Calculated properties

With harmonic transition-state theory on rev-vdW-DF2, we obtain for CHCCCHCHO* + O* → CHCCCHCO* + OH* on Rh(100) (remark: this method missed its lab check on barriers) a lg(kf/s⁻¹) at 200 °C, site-normalised, unit coverages of 0.7, a lg(kf/s⁻¹) at 300 °C, site-normalised, unit coverages of 2.8, a lg(kf/s⁻¹) at 400 °C, site-normalised, unit coverages of 4.2 and a log10(k_rev/s⁻¹) at 300 °C, per site at unit coverages of -1.0.

Calculations on the elementary step CH3CH(CH3)OH* → CH3CH(CH3)O* + H* on CH3-covered Ru(0001) with 5.9 preadsorbed CH3 per nm² (simulation cell of 1.02 nm² in the surface plane) with harmonic transition-state theory on RPBE//rev-vdW-DF2 (remark: may be too fast, as any rise to the separated fragments isn't counted; the reactant is unbound in this method, so this means little) yield a log10(k1/s⁻¹), forward step, T = 200 °C of 7.1, a log10(k1/s⁻¹), forward step, T = 300 °C of 8.0 and a log10(k1/s⁻¹), forward step, T = 400 °C of 8.7.

Calculations on the H-transfer step from adsorbed CH2CHCH to the Ir(100) surface, CH2CHCH* → CHCHCH* + H* with harmonic transition-state theory on RPBE//rev-vdW-DF2 yield a log10(k1/s⁻¹), forward step, T = 200 °C of 12.6, a log10(k1/s⁻¹), forward step, T = 300 °C of 12.7, a log10(k1/s⁻¹), forward step, T = 400 °C of 12.8 and a log10(k_rev/s⁻¹) at 300 °C, per site at unit coverages of 7.3.

Calculations on the reaction Mo(CH2CHCH2)(Cp)* → Mo(CH2CHCH2)* + (Cp)* on Mo(111) with harmonic transition-state theory on r²SCAN+rVV10//rev-vdW-DF2 (remark: the same calculation in rev-vdW-DF2 missed its lab check on barriers; an adsorbate's ring lies on the surface, and has nearly left its metal; DFT didn't follow the whole path) yield a log10(k1/s⁻¹), forward step, T = 200 °C of 1.7, a log10(k1/s⁻¹), forward step, T = 300 °C of 3.6 and a log10(k1/s⁻¹), forward step, T = 400 °C of 4.9.